r²SCAN predicts that the (20-1) surface of Zn2Sn2AsP3 (space group C2) has a surface formation energy of 0.78 J m-2. r²SCAN predicts that the (0 1 0) surface plane of Pt₃Si (space group Pnma) has a surface formation energy of 1.66 J m-2. r2SCAN+U predicts that the (1 1 0) surface plane of ZnCrF₅ (space group C2/c) (remark: perhaps lowered by a distortion) has a surface formation energy of 0.53 J m-2. r²SCAN predicts that the (0001) surface plane of hexagonal Al₄SiC₄ has a surface formation energy of 1.14 J m-2. r²SCAN predicts that the (0 1 0) surface plane of Cu₂SnTe₂S (space group Cmc2₁) has a surface formation energy of 0.27 J m-2. r²SCAN gives the (1 0 1) surface plane of Y₂Si₃O₃N₄ (space group P4̄2₁m) a surface formation energy of 1.72 J m-2. r²SCAN predicts that the (1 0 2) surface plane of ZnBe₃Se₄ (space group I4̄2m) has a surface formation energy of 0.50 J m-2. r2SCAN+rVV10 gives the (114) surface of AgCu2SbTe4 (space group I-4) a surface formation energy of 0.43 J m-2. r²SCAN predicts that the (1 1 2) surface plane of Y₂ZnSi₃ (space group Fddd) has a surface formation energy of 0.99 J m-2. r²SCAN gives the (1 1 0) surface plane of SmMn₇O₁₂ (space group Im3̄) a surface formation energy of 1.16 J m-2. r²SCAN predicts that the (1 1 1) surface plane of Ti₂TaSi₂ (space group P4/mbm) has a surface formation energy of 2.46 J m-2. r2SCAN+rVV10 predicts that the (0 0 1) surface plane of monoclinic sulfur hexafluoride has a surface formation energy of 0.14 J m-2. r²SCAN predicts that the (10-12) surface of Mn3Fe2Si3 (space group P63/mcm) has a surface formation energy of 1.91 J m-2. r²SCAN predicts that the (011̄8) surface plane of Y₄Cd₃In (space group R3̄m) has a surface formation energy of 1.06 J m-2. r²SCAN gives the (1 0 1) surface plane of ordered Al₂CSe₀.₅S₀.₅ (space group I4̄) (remark: may be polar) a surface formation energy of 1.67 J m-2. r2SCAN+rVV10 predicts that the (1 0 2) surface plane of defect chalcopyrite mercury gallium selenide has a surface formation energy of 0.57 J m-2. r²SCAN gives the (001) surface of stannite Cu2CdSiTe4 (space group I-42m) a surface formation energy of 0.31 J m-2. r²SCAN gives the (1 1 0) surface plane of Th₃Ni₂B₂C₃ (space group I4/mmm) (non-spin-polarized) a surface formation energy of 1.38 J m-2. r²SCAN gives the (105) surface of YMn2GeSi (space group I4mm) a surface formation energy of 1.38 J m-2. r²SCAN predicts that the (101̄0) surface plane of hexagonal zirconium monophosphide has a surface formation energy of 1.37 J m-2. r2SCAN+rVV10 gives the (1 1 1) surface plane of ordered CdSnSb₁.₅P₀.₅ (space group C2) a surface formation energy of 0.55 J m-2. r²SCAN predicts that the (0 1 1) surface plane of La₂Co₂Rh₃B₄ (space group Fmmm) has a surface formation energy of 1.87 J m-2. r2SCAN+rVV10 predicts that the (001) surface of HoTiO3Cl (space group C2/m) has a surface formation energy of 0.54 J m-2. r2SCAN+rVV10 predicts that the (0 0 1) surface plane of lithium calcium silicate (Li₂CaSiO₄) (space group I4̄2m) has a surface formation energy of 1.18 J m-2. r2SCAN+D4 gives the (0 0 1) surface plane of C₂ONSF (space group Pca2₁) a surface formation energy of 0.08 J m-2. r²SCAN predicts that the (213̄0) surface plane of Ni₂Ga (space group P6₃/mmc) (non-spin-polarized) has a surface formation energy of 1.94 J m-2. r²SCAN predicts that the (101̄0) surface plane of Sr₃IrN₃ (space group P6₃/m) has a surface formation energy of 0.70 J m-2. r2SCAN+rVV10 gives the (0 1 2̄) surface plane of Pd(AsF₆)₂ (space group P1̄) a surface formation energy of 0.26 J m-2. r²SCAN predicts that the (1 1 1) surface plane of Fe₃NiSi (space group P2₁3) has a surface formation energy of 2.23 J m-2. r2SCAN+D4 gives the (100) surface of PtC8S4F12 (space group P21/c) a surface formation energy of 0.11 J m-2. r²SCAN gives the (2 0 1) surface plane of Hf₃Se₄ (space group Cmmm) (remark: perhaps lowered by a distortion) a surface formation energy of 0.48 J m-2. r²SCAN predicts that the (1 2 1) surface plane of W₂CoB₂ (space group Immm) (non-spin-polarized) has a surface formation energy of 3.57 J m-2.